When a Zn atom (bonded to 4 O at 1.87 to 2.15 Å) in amorphous InGaZnO4 (defect-free, quenched sample 1) is calculated with LAK on r2SCAN geometries (remark: such values missed their lab check; a learned potential made the glass), the ⁶⁷Zn quadrupolar coupling constant C_Q is 33.1 MHz. When a Zn atom (bonded to 4 O; 3.16 Å from the defect) at interstitial H (charge +1; as a hydroxyl; nearest metals Zn at 2.4 Å, In at 2.5 Å, Ga at 2.6 Å, Ga at 2.9 Å and In at 2.9 Å) in amorphous indium gallium zinc oxide with an atomic ratio of In:Ga:Zn = 3:1:2 is calculated with LAK on r2SCAN geometries (remark: such values missed their lab check; a learned potential made the glass; includes a lasting rearrangement of the glass), the ⁶⁷Zn quadrupolar coupling constant C_Q is -20.4 MHz. When a Zn atom (bonded to 4 O; 2.35 Å from the defect) at interstitial H (charge -1; as a hydroxyl; nearest metals Zn at 2.3 Å, Zn at 2.5 Å, In at 2.5 Å, In at 2.8 Å and Ga at 3.0 Å) in amorphous indium gallium zinc oxide with an atomic ratio of In:Ga:Zn = 3:1:1 is calculated with LAK on r2SCAN geometries (remark: such values missed their lab check; a learned potential made the glass; metals trap two of the electrons, and in HSE06 such forms are almost never as stable as charge +1; includes a lasting rearrangement of the glass), the ⁶⁷Zn quadrupolar coupling constant C_Q is 34.2 MHz. We ran DFT (r2SCAN) on a Zn atom (bonded to 4 O; 3.24 Å from the defect) at an O vacancy (charge 0; the missing O was bonded to 1 In, 1 Ga and 1 Zn; nearest metals In at 1.9 Å, Zn at 2.0 Å, Ga at 2.0 Å, Zn at 3.2 Å and Zn at 3.3 Å) in amorphous indium gallium zinc oxide with an atomic ratio of In:Ga:Zn = 1:1:4 (remark: such values missed their lab check; a learned potential made the glass; it may ionize in a larger cell) and found that its ⁶⁷Zn quadrupolar coupling constant C_Q is 8.1 MHz and its quadrupolar asymmetry is 0.69. When a Zn atom (bonded to 5 O at 2.03 to 2.24 Å) in In-Zn-O in the amorphous phase (In:Zn at. ratio 1:3) (sample 3, generated by quenching, no defect introduced) is calculated with HSE06 on r2SCAN geometries (remark: such values missed their lab check; a learned potential made the glass), the ⁶⁷Zn quadrupolar coupling constant C_Q is 18.1 MHz. We ran HSE06 on r2SCAN geometries on a Zn atom (bonded to 4 O; 3.57 Å from the defect) at an O vacancy (charge +2; the missing O was bonded to 1 In and 2 Ga; nearest metals Ga at 2.6 Å, In at 2.7 Å, Ga at 2.8 Å, Zn at 3.3 Å and Ga at 3.3 Å) in amorphous In-Ga-Zn oxide (In:Ga:Zn = 2:1:2) (remark: such values missed their lab check; a learned potential made the glass) and found that its ⁶⁷Zn quadrupolar coupling constant C_Q is -11.2 MHz. When a Zn atom (bonded to 4 O; 2.57 Å from the defect) at interstitial H (charge +1; as a hydroxyl; nearest metals Zn at 2.5 Å, Zn at 2.6 Å, In at 2.6 Å, In at 2.6 Å and Zn at 2.8 Å) in In-Zn-O in the amorphous phase (In:Zn at. ratio 1:2) is calculated with DFT (r2SCAN) (remark: such values missed their lab check; a learned potential made the glass), the ⁶⁷Zn quadrupolar coupling constant C_Q is 25.3 MHz and the quadrupolar asymmetry is 0.61. When a Zn atom (bonded to 4 O; 3.96 Å from the defect) at an O vacancy (charge +2; the missing O was bonded to 1 In and 3 Zn; nearest metals Zn at 2.0 Å, Zn at 2.0 Å, Zn at 2.3 Å, In at 2.7 Å and In at 3.3 Å) in amorphous In-Zn oxide (In:Zn = 2:1) is calculated with HSE06 on r2SCAN geometries (remark: such values missed their lab check; a learned potential made the glass), the ⁶⁷Zn quadrupolar coupling constant C_Q is -23.2 MHz.